First-principles data

monoclinic HfO$_2$, Sn atom occupying a Hf lattice site, charge -1, spin 1/2, about C1 symmetry, nucleus: Hf with 7 O at 2.06 to 2.23 Å, 4.0 Å from the atom with the most spin, mean of 2 alike by PBEsol on HSE06 geometries (remark: this charge is never the stable one; the isotropic part lacks core polarization) → isotropic component of the ¹⁷⁷Hf hyperfine tensor 7.02 MHz, axial hyperfine constant b of hafnium-177 with A∥ = a + 2b 0.81 MHz